First-principles data

FeRuO4 (I41md), on the lattice of FeSbO4 by DFT-LDA => net spin moment 0.0 μ_B/atom
Au₅Cr₃ (Cmmm, No. 65), (001)-plane biaxial strain: -1.5% by DFT (PBEsol) (remark: not the ground state) => net spin moment 1.5 μ_B/atom
MnSnZn₄ (R3m, No. 160), at the lattice parameters of MnCu₄Sn by DFT (PBEsol) => net spin moment 0.0 μ_B/atom
VBr3, sheet, on the lattice of VCl3 by DFT (PBEsol) => net spin moment 0.5 μ_B/atom
Fe₂MgNb (Fm3̄m, No. 225) by MN15-L => net spin moment 1.2 μ_B/atom
FeRh₂Zn (P4/mmm, No. 123) by SCAN+rVV10 => net spin moment 1.1 μ_B/atom
FeCoC (P2/m), spins up-up-down-down by DFT-LDA => net spin moment 0.0 μ_B/atom
LaMn2In2B (P4/mmm) by LAK => net spin moment 0.9 μ_B/atom